* amorphous Zr2Al2O7, reaction Zr-O + H2 → Zr-H + H-O of one molecule with one Zr-O bond, at one 2.21 Å bond picked as typical, with the attacked Zr bonded to 7 O, and the leaving O to 2 Al and 1 Zr at angles of 97° and 139° to the bond, with the molecule beside it, before it reacts: r2SCAN+rVV10 (remark: a learned potential made the glass) distance from the attacked Zr to the leaving O 2.22 Å, distance from the attacked Zr to the molecule's attacking H 3.18 Å, distance from the molecule's attacking H to the transferred H 0.75 Å, distance from the leaving O to the transferred H 2.59 Å